With r²SCAN+rVV10, we obtain for Ga₂Te₃ (Imm2) a net magnetic moment μ of 0.0 μB/atom.
With r2SCAN meta-GGA, we obtain for CuPt₂Zr (Pmmn) a net magnetic moment μ of 0.0 μB/atom.